Simulation summary

A Cl atom (bonded to Zr, and to Ru of the surface; one of 2 alike) of intact adsorbed ZrCl4 on bare Ru(0001) surface (adsorbed at a surface density of 0.99 × 10¹⁴ per cm²) was studied in r²SCAN+rVV10, where its length of the Cl–Zr bond equals 2.52 Å, its adsorbate–surface Cl–Ru bond length equals 2.54 Å and its height along the surface normal, measured from the adsorbate-free slab's topmost heavy atom equals 2.6 Å.

Within r²SCAN+rVV10, a Cl atom (in Cl3Zr; bonded to Zr) of the adsorbed product of the step O-H* + ZrCl4 → O-ZrCl3* + HCl on hydroxylated wurtzite ZnO(0001), with 5.6 bridging OH per nm² (coverage 0.92 per nm²) (remark: the slab has an unscreened polarization field; the product may have lower forms) is found to have a length of the Cl–Zr bond of 2.38 Å and a height along the surface normal, measured from the adsorbate-free slab's topmost heavy atom of 3.9 Å.

A Cl atom (in Cl3Zr; bonded to Zr) of the adsorbed product of the step N-H* + ZrCl4 → N-ZrCl3* + HCl on β-Si3N4(0001) surface with 6.0 NH2 and 6.0 NH groups per nm² (adsorbed at a surface density of 0.67 × 10¹⁴ per cm²) was studied in r²SCAN+rVV10 (remark: the product may have lower forms), where its length of the Cl–Zr bond equals 2.46 Å and its height along the surface normal, measured from the adsorbate-free slab's topmost heavy atom equals 1.7 Å.

A Cl atom (bonded to Zr, and to Al of the surface) of intact adsorbed ZrCl4 on amorphous Al2O3 surface at a coverage of 7.2 OH per nm² (adsorbed at a surface density of 0.90 × 10¹⁴ per cm²) was studied in r²SCAN+rVV10 (remark: one small patch, and a learned potential made the glass; the surface is metastable, as it has a lower form; a bond of the surface opens), where its length of the Cl–Zr bond equals 2.63 Å, its adsorbate–surface Cl–Al bond length equals 2.35 Å and its height along the surface normal, measured from the adsorbate-free slab's topmost heavy atom equals 0.3 Å.

Within r²SCAN+rVV10, a Cl atom (in Cl3Zr; bonded to Zr; one of 3 alike) of reacted ZrCl4 (split into Cl3Zr (on O) and Cl (on Si)) on amorphous SiO2 with 4.1 Si-CH3 per nm² (coverage 0.69 per nm²) (remark: one small patch, and a learned potential made the glass; other products may be lower) is found to have a length of the Cl–Zr bond of 2.35 Å and a height along the surface normal, measured from the adsorbate-free slab's topmost heavy atom of 2.1 Å.

Within r²SCAN+rVV10, a Cl atom (bonded to Zr, and to Ga of the surface) of intact adsorbed ZrCl4 on bare a-InGaZnO4 (adsorbed at a surface density of 0.86 × 10¹⁴ per cm²) (remark: one small patch, and a learned potential made the glass) is found to have a length of the Cl–Zr bond of 2.46 Å, an adsorbate–surface Cl–Ga bond length of 2.59 Å and a height along the surface normal, measured from the adsorbate-free slab's topmost heavy atom of 0.4 Å.

A Cl atom (in Cl3Zr; bonded to Zr) of the adsorbed product of the step O-H* + ZrCl4 → O-ZrCl3* + HCl on monoclinic HfO2(-111) hydroxylated to 2.3 bridged and 2.3 terminal OH groups/nm² (adsorbed at a surface density of 0.76 × 10¹⁴ per cm²) was studied in r²SCAN+rVV10 (remark: the product may have lower forms), where its length of the Cl–Zr bond equals 2.37 Å and its height along the surface normal, measured from the adsorbate-free slab's topmost heavy atom equals 2.6 Å.

Within r²SCAN+rVV10, a Cl atom (bonded to Zr, and to Al of the surface; one of 4 alike) of intact adsorbed ZrCl4 on clean NiAl(110) slab (adsorbed at a surface density of 1.08 × 10¹⁴ per cm²) is found to have a length of the Cl–Zr bond of 2.49 Å, an adsorbate–surface Cl–Al bond length of 2.54 Å and a height along the surface normal, measured from the adsorbate-free slab's topmost heavy atom of 2.6 Å.